DFT results

Compound & Symmetry & System & Functional & Remark & Result \\
\hline
gas-phase reaction SiH3F → SiH2F + H & - & - & ωB97M(2)//PBE0-D3(BJ) & not checked against measurements & enthalpy change for the reaction at 298 K 395.0 kJ/mol \\
A-type La$_2$O$_3$ & - & substitutional manganese on the lanthanum site (Mn$_\text{La}$), net spin moment: 3 μB for charge +1, 4 μB for charge 0, metastable defect configuration for charge 0 & HISS & one charge is never the lowest (negative U); the host also self-traps holes; such values missed their lab check & vertical emission energy for recombination of a valence band hole with the defect in charge state 0 0.27 eV; vertical excitation energy from the VBM to the defect level, initial charge state +1 3.60 eV \\
gaseous MoCl4(PMe3)2⁻ & - & quartet, anion of: tetrachlorobis(trimethylphosphine)molybdenum & B2GP-PLYP-D3(BJ)//ωB97X-D3(BJ) & the doublet is spin-contaminated, so the true gap may differ much & electronic energy difference E(doublet) − E(quartet) 0.56 eV \\
formation of Ta(HI)N* from Ta(NH)I* on the N-terminated (10$\bar{1}$1) facet of ε-phase TaN & - & - & harmonic transition-state theory on optB88-vdW//rev-vdW-DF2 & the same calculation in rev-vdW-DF2 missed its lab check on barriers; only an estimate, as no saddle converged & log10 k$_{fwd}$ (s⁻¹) at 200 °C -13.2; log10 k$_{fwd}$ (s⁻¹) at 300 °C -8.5; log10 k$_{fwd}$ (s⁻¹) at 400 °C -5.2; log10 of the reverse rate constant in s⁻¹ at 300 °C 8.1 \\
amorphous InGaZnO4 of low density (4.75 g/cm³) & - & O atom (of a hydroxyl; neighbours Ga at 1.98 Å (which has 4 O), In at 2.32 Å (5 O); H at 0.962 Å; 0.96 Å from the defect) at interstitial H (charge -1; as a hydroxyl; nearest metals Ga at 2.6 Å, In at 2.9 Å, In at 3.0 Å, Ga at 3.8 Å and Zn at 3.8 Å) & r2SCAN meta-GGA & not checked against measurements; a learned potential made the glass; metals trap two of the electrons, and in HSE06 such forms are almost never as stable as charge +1; without the cell's charged background, about 0.2 eV higher per unit of positive charge; with the core hole its sign may differ & O 1s BE shift (initial state only) vs. mean O BE of the defect-free film -0.10 eV; initial-state chemical shift of the O 1s XPS binding energy from the same atom's defect-free value -0.36 eV \\
gaseous RhMe(CO)3 & - & name: tricarbonyl(methyl)rhodium & CCSD(T)//ωB97X-D3(BJ) & not checked against measurements & vertical IP 8.49 eV; AIE 8.29 eV; E(neutral) − E(anion) with both at the neutral equilibrium geometry 0.69 eV; adiabatic electron affinity 0.93 eV; first VDE of the corresponding monoanion 1.04 eV \\
reaction GaCl$_2$(PH$_3$)(g) + e⁻ → GaCl$_2$⁻(g) + PH$_3$(g) & - & - & ωB97M-V//ωB97X-D3(BJ) & not checked against measurements & E$_{th}$ (thermochemical, 0 K) -2.71 eV \\
[Cr(OH)$_3$(H$_2$O)$_3$](aq) & - & S = 3/2 state in an octahedral environment & B3LYP-D4/C-PCM with 12 explicit outer waters & - & average Cr–OH bond length 1.950 Å; average chromium–water bond length 2.078 Å; average number of HBs donated to the outer solvating waters 8; mean count of accepted hydrogen bonds from outer-sphere water 6.7 \\
Si & Fd$\bar{3}$m, #227 & decohesion at a (111) layer of beryllium atoms substituting for silicon, 1.95 Be atoms/nm² (1 per 4 primitive surface cells), charge-neutral supercell, cleaved between atomic layers 2.36 Å apart & r2SCAN meta-GGA & on a k-mesh that may miss the band edges & theoretical band-gap energy at an unrelaxed cleavage opening of 2.2 Å 0.00 eV \\
MnP-type NiSi(010) / C (7 atoms/nm²) / MnP-type NiSi(010) stack & - & lower layer first, close-packed rows parallel & DFT (PBEsol) & the same calculation in r2SCAN missed its lab check; an idealized interface; a lower structure may exist & minimum work of separation 2.68 J m-2 \\
aqueous cleavage of the Hf-O bond of Hf(OH)3-OY(OH)2(H2O) (a cluster model of doped or mixed HfO2) by HCl & - & pathway with the new ligand coordinating to the metal first, 3 additional explicit waters, preformed etchant complex at 1 mol/L & ωB97M-V/SMD//B3LYP-D4 & this method missed its lab check; the metal has fewer neighbors than in many solids, so may react far more easily than its film; the metal may hold too few waters; ωB97M-V's barriers on metals are below measured ones; forms with a further bridge, which can be much lower, were left out & gas-phase electronic component of the free-energy barrier at 25 °C 21.5 kJ/mol; implicit-solvent correction to the activation free energy at 25 °C 52.6 kJ/mol; zero-point energy contribution to the Gibbs free energy of activation at 25 °C 2.9 kJ/mol; thermal enthalpy component of the free energy barrier at 25 °C -4.2 kJ/mol; entropic component of the activation free energy (−TΔS, 25 °C) 7.0 kJ/mol \\
gaseous MoClBr2 & - & name: dibromochloromolybdenum & ωB97M-V without VV10//ωB97X-D3(BJ) & not checked against measurements & mean static electronic polarizability volume α′ 14.9 Å^3 \\
Ru(CO)$_3$(N$_2$)(g) dissociating to Ru(CO)$_3$(g) and N$_2$(g) & - & - & B2GP-PLYP-D3(BJ)//ωB97X-D3(BJ) & not checked against measurements & bond dissociation energy (BDE) at 0 K 0.97 eV \\
rutile TiO$_2$ & - & substitutional carbon on the titanium site (C$_\text{Ti}$) & r2SCAN meta-GGA & - & minimum C–O interatomic distance in charge state +4 1.30 Å; off-center distance of the C dopant, charge state +4 1.11 Å; minimum C–O interatomic distance in charge state 0 1.29 Å; off-center distance of the C dopant, charge state 0 1.12 Å \\
clean Ru(0001) surface & - & surface Ru atom (bonded to 9 Ru, and to Ti of the adsorbate; 0.1 Å below the adsorbate-free surface's top heavy atom) beside intact adsorbed TiCl4, areal coverage of 0.99 per square nanometer & r²SCAN on r²SCAN+rVV10 geometries & - & ground-state Bader charge of Ru -0.30 e; Q$_{Bader}$ of Ru (final state, incl. core-hole charge) -0.56 e \\
clean W(110) surface & - & reaction [C3H8N]* + HfCp(NMe2)3 → NMe2* + [C3H8N]Hf(C5H5)(NMe2)2* (HfCp(NMe2)3 = (cyclopentadienyl)tris(dimethylamido)hafnium) at a full inhibitor layer of trimethylamine (bound by NMe3 → C3H8N* + ½ H2; 3.4 per nm²), 1.48 nm² periodic slab, gas held at 10 Pa & transition-state theory on rev-vdW-DF2//r²SCAN+rVV10 & not checked against measurements; from a constrained structure, not a true saddle; the final products' energy is unknown; with estimated vibrations & log10 of the site-normalized net reaction rate in s⁻¹ at 150 °C, with competing channels neglected -39.3; log10 of the site-normalized net reaction rate in s⁻¹ at 250 °C, with competing channels neglected -33.2; log10 of the site-normalized net reaction rate in s⁻¹ at 350 °C, with competing channels neglected -29.0 \\
beta-Si$_3$N$_4$ & - & complex of a silicon monovacancy and hydrogen in an interstitial position (V$_\text{Si}$–H$_\text{i}$), charge -3, Cs symmetry, atom: the defect's H, with 1 N as neighbours & r2SCAN meta-GGA & - & H···A distance (A = nearest acceptor faced by N–H, here N) 2.2 Å; donor–acceptor distance d(N···N) for the closest acceptor faced by N–H 2.9 Å; θ(N-H...N) to the closest acceptor in front of the N-H bond 125 deg \\
gaseous (tert-butyl)tris(dimethylamido)tin (Sn(tBu)(NMe2)3) & - & N atom (bonded to 2 C and Sn; one of 3 alike), isolated molecule & r²SCAN+rVV10 & - & N-C bond distance 1.45 Å; N-Sn bond distance 2.03 Å \\
hydroxylated monoclinic HfO2(-111), with 2.3 terminal OH and 2.3 bridging OH per nm² & - & O atom (bonded to C) of intact adsorbed CO, coverage 0.76 per nm² & r²SCAN ΔSCF on r²SCAN+rVV10 geometries & its lab check passed, but had no case like this; less sure, as electrons probably drifted into a level that the hole pulls down & O 1s BE (vs. E$_{vac}$ of the adsorbate-free surface, one-point calibration to experiment) 540.46 eV; binding energy offset of the oxygen 1s photoemission peak from the substrate's own peak 5.26 eV; final-state (screening) contribution to the O 1s binding energy shift from the substrate line 1.55 eV \\
pseudomorphic W on O-terminated TiN(111) (1 ML O at the next N positions) & - & - & rev-vdW-DF2 & the same calculation in r2SCAN+rVV10 missed its lab check on wetting; an idealized termination & per-atom energy of deposited monolayer 1 relative to the unstrained bulk metal (negative if the film wets the substrate) 2.39 eV; energy per atom to add ML 2, referenced to strain-free bulk metal -0.01 eV; energy per atom to add ML 3, referenced to strain-free bulk metal 0.64 eV; change in surface energy on adding the first monolayer, relative to the bulk metal 4.96 J m-2; per-atom atomization energy of the first adsorbed monolayer, to free atoms and the bare substrate 6.34 eV \\
SiN(C(CH$_3$)(NCH$_3$))(CH$_3$)(ads) on Ni(111) & - & - & RPBE//rev-vdW-DF2 & the same calculation in rev-vdW-DF2 missed its lab check & ΔE$_f$ [CH$_4$(g)/NH$_3$(g)/SiH$_4$(g)/H$_2$(g) reference] 4.38 eV \\
third intermediate in the aqueous cleavage of the Si-O bond of SiF3-OSi(OH)3 (a cluster model of SiO2) by NH2O⁻ & - & 3 further explicit waters, etchant at 1 mol/L, associative path; at this point: adduct & ωB97M-V/SMD//B3LYP-D4 & - & Wiberg bond index (WBI) for the Si-O bond to the departing group 0.55; charge of the central Si in Knizia's intrinsic atomic orbital scheme 1.91 e; IAO charge q(O) of the leaving atom -1.05 e \\
W(110)–monoclinic HfO$_2$(010)–W(110) junction with O added at an areal density of 5.6 nm⁻² & - & Hf atom (bonded to 6 O at 1.98 to 2.38 Å; 3.5 Å from the defect's centre; 3.0 Å into the monoclinic HfO2(010) from the electrode's outer plane) at Cl on O's site (2.1 Å into the monoclinic HfO2(010) from the electrode's outer plane) in a stack & r²SCAN ΔSCF & atoms' shifts narrowly missed their lab check; one small model of the interface; includes a wider rearrangement of the stack; atoms move off their sites; a final state screened by an electron from the metal, up to 1 eV under the poorly screened one; the oxide's binding energies are probably too high & Hf 4f core-level shift relative to the free HfF$_4$ molecule (solid BE from E$_F$, molecular BE from E$_{vac}$) -8.58 eV \\
an N vacancy near the interface of Si3N4 on the polar faces of Al0.25Ga0.75N & - & 1.5 Å into the amorphous Si3N4 from interface 1, the metal face, (0001), of Al0.25Ga0.75N against Si3N4, total charge +2, reaction: H in the N vacancy → the vacancy + H on a nearby anion & HISS & one path at one site in one model; not checked against measurements & forward activation energy 1.66 eV; E$_{TS}$ − E$_{FS}$ 2.61 eV; ΔE$_{rxn}$ -0.95 eV \\
free pair of neutral beryllium and gallium atoms & - & lowest electronic state found, positive when Ga carries the partial positive charge & scalar-relativistic r²SCAN & - & electric dipole moment μ(r = 1.4 Å) 0.08 D; electric dipole moment μ(r = 1.5 Å) -0.09 D; electric dipole moment μ(r = 1.6 Å) -0.21 D; electric dipole moment μ(r = 1.8 Å) -0.32 D; electric dipole moment μ(r = 2 Å) -0.29 D; electric dipole moment μ(r = 2.2 Å) -0.19 D \\
Ti_Mo–H_ad defect pair in a free-standing trigonal-prismatic (2H) MoSe$_2$ monolayer & - & - & rev-vdW-DF2 & - & favoured charge state q for E$_F$ in the middle of the gap -1 e \\
the reaction Cu(C2H5)* → Cu* + C2H5* on Cu(111) & - & - & rev-vdW-DF2 & this method missed its lab check & forward activation barrier from the adsorbed reactant 0.53 eV \\
Zn(C$_2$H$_5$)_ads + IrF$_6$_ads → Zn(C$_2$H$_5$)F_ads + IrF$_5$_ads over Ir(111) & - & - & harmonic transition-state theory on r²SCAN+rVV10//rev-vdW-DF2 & the same calculation in rev-vdW-DF2 missed its lab check on barriers; a lower minimum lies just before the saddle & base-10 logarithm of the per-site forward rate constant in s⁻¹ at 200 °C and unit coverages 6.5; base-10 logarithm of the per-site forward rate constant in s⁻¹ at 300 °C and unit coverages 7.7; base-10 logarithm of the per-site forward rate constant in s⁻¹ at 400 °C and unit coverages 8.5 \\
intermetallic WNi$_4$ & I4/m, #87 & crystal structure from r2SCAN & r²SCAN with spin–orbit coupling + Boltzmann transport with a constant mean free path & the same calculation in r2SCAN missed its lab check & Hall carrier concentration n$_H$ at 295 K (from the magnitude of the mean R$_H$) 4.82 ×10²² cm⁻³; ratio of Hall mobility to mean free path (in nm) at 295 K 1.03 cm2/V·s \\
aqueous reaction Ti(OH)$_3$-OSi(OH)$_3$ + F⁻ (Ti–O cleavage, Ti silicate cluster model) & - & extra explicit waters: 3, etchant: 1 M, path: new group binds to the metal first & ωB97M-V/SMD//B3LYP-D4 & this method missed its lab check; includes the metal's uptake of water; the metal may hold too few waters; forms with a further bridge, which can be much lower, were left out & electronic energy ΔE of the product complex referenced to the free reactants -90.4 kJ/mol \\
CoCp(CO)2 adsorbed on α-cristobalite SiO2(101) with 2.4 OSiMe3 and 2.4 OH per nm² & - & adsorbed as the whole molecule, 0.61 per square nanometre & r²SCAN+rVV10 & not checked against measurements; one of several forms of this termination & adsorption energy (negative if bound) -0.59 eV \\
silicon nitride wet-etch step in which aqueous H$_3$O⁺ breaks the Si-N bond of the model cluster Si(NH$_2$)(OH)$_2$-NH$_2$ by acid hydrolysis & - & 3 additional explicit H₂O, etchant at 1 mol L⁻¹, associative reaction path & PBE0-D3(BJ)/SMD//B3LYP-D4 & this method missed its lab check; the change with temperature is unreliable; ωB97M-V's Si-N barriers are far below those from measured etch rates & per-bond log10 TST rate (rate in s⁻¹) for 1 M etchant at T = 80 °C 8.1; per-bond log10 TST rate (rate in s⁻¹) for 1 M etchant at T = 160 °C 9.2 \\